{"formula": "Ra4Pd", "sg": "P2/m, #10", "xc": "r2SCAN+rVV10", "interband ε2 (0.5 eV)": 38, "interband ε2 (0.75 eV)": 25, "interband ε2 (1 eV)": 24, "interband ε2 (1.25 eV)": 22, "interband ε2 (1.5 eV)": 18, "interband ε2 (2 eV)": 12}
{"formula": "Sc3AlO", "sg": "P63/mmc, #194", "xc": "r²SCAN", "interband ε2 (0.5 eV)": 23, "interband ε2 (0.75 eV)": 24, "interband ε2 (1 eV)": 27, "interband ε2 (1.25 eV)": 27, "interband ε2 (1.5 eV)": 18, "interband ε2 (2 eV)": 16}
{"formula": "YIrPtGe2", "sg": "P4/nmm, #129", "xc": "r²SCAN", "interband ε2 (3 eV)": 11, "interband ε2 (5 eV)": 9.1}
{"formula": "ErWC2", "sg": "Pnma, #62", "xc": "r²SCAN", "interband ε2 (3 eV)": 14, "interband ε2 (5 eV)": 8.5}
{"formula": "Ba2YbReO6", "sg": "Fm-3m, #225", "xc": "r²SCAN", "interband ε2 (3 eV)": 0.22, "interband ε2 (5 eV)": 3.7}
{"formula": "AuSc5Se4", "sg": "I4/m, #87", "xc": "r²SCAN", "interband ε2 (0.5 eV)": 50, "interband ε2 (0.75 eV)": 40, "interband ε2 (1 eV)": 31, "interband ε2 (1.25 eV)": 20, "interband ε2 (1.5 eV)": 17, "interband ε2 (2 eV)": 10}
{"formula": "Y2NiGa", "sg": "P21/m", "xc": "r²SCAN", "interband ε2 (3 eV)": 8.3, "interband ε2 (5 eV)": 6.2}
{"formula": "SrLa2P", "sg": "R-3m, #166", "xc": "r2SCAN+rVV10", "interband ε2 (0.5 eV)": 20, "interband ε2 (0.75 eV)": 40, "interband ε2 (1 eV)": 26, "interband ε2 (1.25 eV)": 17, "interband ε2 (1.5 eV)": 13, "interband ε2 (2 eV)": 5.8}
{"formula": "Hf3Zr3Sn2", "sg": "Pmmm", "xc": "r²SCAN", "interband ε2 (0.5 eV)": 71, "interband ε2 (0.75 eV)": 53, "interband ε2 (1 eV)": 44, "interband ε2 (1.25 eV)": 37, "interband ε2 (1.5 eV)": 30, "interband ε2 (2 eV)": 12}
{"formula": "Ba4Sc3UO12", "sg": "Im-3m, #229", "xc": "r²SCAN", "interband ε2 (0.5 eV)": 2.9, "interband ε2 (0.75 eV)": 5.1, "interband ε2 (1 eV)": 1.2, "interband ε2 (1.25 eV)": 0.68, "interband ε2 (1.5 eV)": 1.0, "interband ε2 (2 eV)": 0.40}
{"formula": "TiMo2NiP4", "sg": "P-3m1", "xc": "r²SCAN", "interband ε2 (0.5 eV)": 51, "interband ε2 (0.75 eV)": 40, "interband ε2 (1 eV)": 30, "interband ε2 (1.25 eV)": 26, "interband ε2 (1.5 eV)": 23, "interband ε2 (2 eV)": 17}
{"formula": "Hf3Zn", "sg": "Pm-3m, #221", "xc": "r²SCAN", "interband ε2 (3 eV)": 12, "interband ε2 (5 eV)": 7.8}
{"formula": "MnCu5", "sg": "Cmmm", "xc": "r²SCAN", "interband ε2 (3 eV)": 15, "interband ε2 (5 eV)": 5.5}
{"formula": "Zn5Al3", "sg": "R-3m, #166", "xc": "r²SCAN", "interband ε2 (0.5 eV)": 110, "interband ε2 (0.75 eV)": 71, "interband ε2 (1 eV)": 46, "interband ε2 (1.25 eV)": 25, "interband ε2 (1.5 eV)": 15, "interband ε2 (2 eV)": 18}
{"formula": "RhPdPtCu", "sg": "P4mm", "xc": "r²SCAN", "interband ε2 (0.5 eV)": 103, "interband ε2 (0.75 eV)": 83, "interband ε2 (1 eV)": 66, "interband ε2 (1.25 eV)": 47, "interband ε2 (1.5 eV)": 35, "interband ε2 (2 eV)": 23}
{"formula": "La5Bi4Se", "sg": "Immm, #71", "xc": "r2SCAN+rVV10", "interband ε2 (3 eV)": 11, "interband ε2 (5 eV)": 9.7}
{"formula": "Pd3Cu7", "sg": "C2/m, #12", "xc": "r²SCAN", "interband ε2 (0.5 eV)": 55, "interband ε2 (0.75 eV)": 28, "interband ε2 (1 eV)": 21, "interband ε2 (1.25 eV)": 24, "interband ε2 (1.5 eV)": 24, "interband ε2 (2 eV)": 15}
{"formula": "Y3Mg3CuAgAl", "sg": "P-6", "xc": "r²SCAN", "interband ε2 (0.5 eV)": 61, "interband ε2 (0.75 eV)": 52, "interband ε2 (1 eV)": 32, "interband ε2 (1.25 eV)": 23, "interband ε2 (1.5 eV)": 26, "interband ε2 (2 eV)": 18}
{"formula": "MgCo2B6", "sg": "Immm, #71", "xc": "r²SCAN", "interband ε2 (0.5 eV)": 17, "interband ε2 (0.75 eV)": 16, "interband ε2 (1 eV)": 31, "interband ε2 (1.25 eV)": 31, "interband ε2 (1.5 eV)": 23, "interband ε2 (2 eV)": 20}
{"formula": "La3ZnN", "sg": "Pm-3m", "xc": "r2SCAN+rVV10", "interband ε2 (0.5 eV)": 45, "interband ε2 (0.75 eV)": 14, "interband ε2 (1 eV)": 12, "interband ε2 (1.25 eV)": 14, "interband ε2 (1.5 eV)": 23, "interband ε2 (2 eV)": 17}
{"formula": "Mg5Pd6Au", "sg": "Immm", "xc": "r²SCAN", "interband ε2 (3 eV)": 7.6, "interband ε2 (5 eV)": 4.7}
{"formula": "Ba4CaZn5", "sg": "P4/mmm", "xc": "r²SCAN", "interband ε2 (3 eV)": 3.9, "interband ε2 (5 eV)": 3.0}
{"formula": "LaMgNiZn2", "sg": "Imm2, #44", "xc": "r²SCAN", "interband ε2 (3 eV)": 9.6, "interband ε2 (5 eV)": 4.9}
{"formula": "BaSrBi", "sg": "F-43m", "xc": "r2SCAN+rVV10", "interband ε2 (3 eV)": 11, "interband ε2 (5 eV)": 5.7}
{"formula": "ThRu2B2", "sg": "Fddd, #70", "xc": "r²SCAN", "interband ε2 (0.5 eV)": 32, "interband ε2 (0.75 eV)": 19, "interband ε2 (1 eV)": 16, "interband ε2 (1.25 eV)": 17, "interband ε2 (1.5 eV)": 19, "interband ε2 (2 eV)": 25}
{"formula": "Cr3RuRh2", "sg": "P4/mmm, #123", "xc": "r²SCAN", "interband ε2 (3 eV)": 24, "interband ε2 (5 eV)": 7.9}
{"formula": "ZrIn2", "sg": "I41/amd, #141", "xc": "r²SCAN", "interband ε2 (0.5 eV)": 52, "interband ε2 (0.75 eV)": 40, "interband ε2 (1 eV)": 31, "interband ε2 (1.25 eV)": 26, "interband ε2 (1.5 eV)": 24, "interband ε2 (2 eV)": 25}
{"formula": "La2CuGa4Al3", "sg": "P-4m2", "xc": "r²SCAN", "interband ε2 (0.5 eV)": 76, "interband ε2 (0.75 eV)": 48, "interband ε2 (1 eV)": 42, "interband ε2 (1.25 eV)": 36, "interband ε2 (1.5 eV)": 32, "interband ε2 (2 eV)": 31}
{"formula": "Mg6Ag2Zn", "sg": "P-3m1, #164", "xc": "r²SCAN", "interband ε2 (3 eV)": 5.7, "interband ε2 (5 eV)": 1.1}
{"formula": "La2MgAl7", "sg": "P-4m2, #115", "xc": "r²SCAN", "interband ε2 (3 eV)": 18, "interband ε2 (5 eV)": 6.2}
{"formula": "ZrFeCo", "sg": "Imma, #74", "xc": "r²SCAN", "interband ε2 (0.5 eV)": 56, "interband ε2 (0.75 eV)": 41, "interband ε2 (1 eV)": 40, "interband ε2 (1.25 eV)": 39, "interband ε2 (1.5 eV)": 38, "interband ε2 (2 eV)": 27}
{"formula": "ordered Pd3Sn0.75Si0.25", "sg": "P4/mmm, #123", "xc": "r²SCAN", "interband ε2 (3 eV)": 13, "interband ε2 (5 eV)": 5.6}